First-principles data

Ba4Cu3O6Se [#229] / r2SCAN / R(450 nm) 11 % / R(550 nm) 9 % / R(633 nm) 11 % / R(650 nm) 11 %
MnMoPt6 [#123] / r2SCAN / R(450 nm) 63 % / R(550 nm) 67 % / R(633 nm) 65 % / R(650 nm) 65 %
NbPt2Se3 [#11] / r2SCAN+rVV10 / R(450 nm) 42 % / R(550 nm) 43 % / R(633 nm) 40 % / R(650 nm) 39 %
Ca3Hg2 [#127] / r2SCAN / R(450 nm) 74 % / R(550 nm) 74 % / R(633 nm) 76 % / R(650 nm) 76 %
Al3Ni5 [#65] / r2SCAN / R(450 nm) 45 % / R(550 nm) 60 % / R(633 nm) 64 % / R(650 nm) 64 %
STeTi [#156] / r2SCAN+rVV10 / R(450 nm) 35 % / R(550 nm) 41 % / R(633 nm) 37 % / R(650 nm) 37 %
Pd8SiAs2 [C2/m] / r2SCAN / R(450 nm) 49 % / R(550 nm) 55 % / R(633 nm) 58 % / R(650 nm) 58 %
BiCuS [#62] / r2SCAN / R(450 nm) 45 % / R(550 nm) 44 % / R(633 nm) 43 % / R(650 nm) 43 %
BaMg6Si2 [#123] / r2SCAN / R(450 nm) 67 % / R(550 nm) 64 % / R(633 nm) 66 % / R(650 nm) 65 %
SmTe3 [#63] / r2SCAN+rVV10 / R(450 nm) 32 % / R(550 nm) 41 % / R(633 nm) 63 % / R(650 nm) 65 %
GaGeMn6 [#187] / r2SCAN / R(450 nm) 47 % / R(550 nm) 49 % / R(633 nm) 52 % / R(650 nm) 52 %
B2Co3Mg [#191] / r2SCAN / R(450 nm) 42 % / R(550 nm) 43 % / R(633 nm) 52 % / R(650 nm) 53 %
IrNiRh [#107] / r2SCAN / R(450 nm) 75 % / R(550 nm) 75 % / R(633 nm) 78 % / R(650 nm) 78 %
Cd2Y [#191] / r2SCAN / R(450 nm) 41 % / R(550 nm) 44 % / R(633 nm) 57 % / R(650 nm) 58 %
Ga3NiY2 [#25] / r2SCAN / R(450 nm) 42 % / R(550 nm) 47 % / R(633 nm) 60 % / R(650 nm) 61 %
YTe2 [P4/nmm] / r2SCAN+rVV10 / R(450 nm) 38 % / R(550 nm) 26 % / R(633 nm) 29 % / R(650 nm) 31 %
Sc3Sn2 [#127] / r2SCAN / R(450 nm) 40 % / R(550 nm) 45 % / R(633 nm) 48 % / R(650 nm) 49 %
Ba2PtSn2 [#12] / r2SCAN / R(450 nm) 44 % / R(550 nm) 40 % / R(633 nm) 40 % / R(650 nm) 40 %
In2RuSc6 [#189] / r2SCAN / R(450 nm) 42 % / R(550 nm) 41 % / R(633 nm) 46 % / R(650 nm) 48 %
BaGe3Pt3 [#223] / r2SCAN / R(450 nm) 56 % / R(550 nm) 58 % / R(633 nm) 62 % / R(650 nm) 65 %
GeYb2 [#62] / r2SCAN / R(450 nm) 49 % / R(550 nm) 46 % / R(633 nm) 47 % / R(650 nm) 45 %
GaMgSn2 [#123] / r2SCAN / R(450 nm) 82 % / R(550 nm) 84 % / R(633 nm) 85 % / R(650 nm) 84 %
Ge4La3Ni2Rh2 [#71] / r2SCAN / R(450 nm) 47 % / R(550 nm) 43 % / R(633 nm) 47 % / R(650 nm) 49 %
HfTi5 [Immm] / r2SCAN / R(450 nm) 53 % / R(550 nm) 58 % / R(633 nm) 60 % / R(650 nm) 60 %